Calculated properties

| Crystal | Space group | System | Functional | Remark | E_form [eV per atom] | measured |
|---|---|---|---|---|---|---|
| PbSi5C5Sn | P3m1, no. 156 | - | MACE-MPA-0 (machine-learned potential) | - | 0.17 | - |
| niobium(IV) oxide | C2/m, no. 12 | - | revTPSS | doubtful: it includes the strain energy of another functional's geometry | -2.48 | NbO2 (I41/a): formation enthalpy -796.2 kJ/mol (298 K) |
| BiSn3Sb5Te12 | - | freestanding sheet | r2SCAN | - | -0.17 | - |
| MgCd2Se2Te | P3m1 | - | PBEsol | - | -0.65 | - |
| Nb2S3Se | P-3m1 | P-3m1 order with 20% unlike pairs | PET-OMat-S (machine-learned potential) | doubtful: it includes the strain energy of another functional's geometry | -0.95 | - |
| AgCuGa2O4 | P-6m2 | - | PBEsol | - | -1.34 | - |
| ReWTe4 | Cm, no. 8 | - | r2SCAN | doubtful: it includes the strain energy of another functional's geometry | 0.03 | - |
| PbTaS2 | P6_3/mmc, no. 194 | - | PBE | - | -0.88 | - |
| Ti6AlSiC4 | P-6m2 | - | r2SCAN | doubtful: it includes the strain energy of another functional's geometry | -0.94 | - |
| zinc monoxide | - | - | PBE | - | -1.44 | formation enthalpy -348.28 kJ/mol (298.15 K) |
| In3P2As | I-4m2, no. 119 | - | MACE-MPA-0+D3(BJ) (machine-learned potential) | - | -0.18 | - |
| ZrHfSn2O6 | P4/mmm, no. 123 | - | PBEsol | - | -2.40 | - |
| NbY | Pm-3m, no. 221 | - | PBEsol | - | 0.59 | - |
| μ-Fe6Nb7 | - | - | PET-OMat-S (machine-learned potential) | - | -0.08 | - |
| ordered Sn0.25Ge0.5625Si0.1875 | P3m1, no. 156 | - | PBEsol | - | 0.09 | - |
| ZnEuGe | Immm, no. 71 | - | MACE-MPA-0 (machine-learned potential) | - | -0.53 | - |
| NiAs-type nickel bismuthide | - | - | MACE-MPA-0 (machine-learned potential) | - | -0.04 | formation enthalpy -1.85 kcal/mol, or -0.0401 eV/atom (298 K) |
| Ta2ScLaSe8 | Cm, no. 8 | - | MACE-MPA-0 (machine-learned potential) | - | -1.01 | - |
| AlBiO3 | R3m, no. 160 | - | PBEsol | - | -2.14 | - |
| Cd5PbS3Se3 | Cm, no. 8 | - | optB88-vdW | doubtful: it includes the strain energy of another functional's geometry | -0.59 | - |
| CoFeLa2O6 | P2_1/c, no. 14 | - | PBE+U | - | -2.75 | - |
| Ag3Nb | Pm-3m, no. 221 | - | LDA | - | 0.56 | - |
| FeNi3 | C2/m, no. 12 | - | SevenNet-0 (machine-learned potential) | - | -0.04 | - |
| PbCdTe2 | R-3m | - | MACE-MPA-0 (machine-learned potential) | - | -0.37 | - |